Calculated properties

At the r²SCAN level, an O atom (bonded to 3 In and 1 Ga; to 3 In without the defect; 2.75 Å from the defect) at an O vacancy holding one H (charge -1; as H on metal; the missing O was bonded to 2 In and 1 Ga; nearest metals Ga at 2.1 Å, Ga at 2.3 Å, In at 2.6 Å, In at 2.8 Å and In at 3.5 Å) in amorphous InGaZnO₄ (remark: such values missed their lab check; a learned potential made the glass; it may ionize in a larger cell; metals trap two of the electrons, and in HSE06 such forms are almost never as stable as charge +1) shows a C_Q (e²qQ/h) of ¹⁷O of 0.95 MHz and a quadrupolar asymmetry parameter ηQ of 0.58.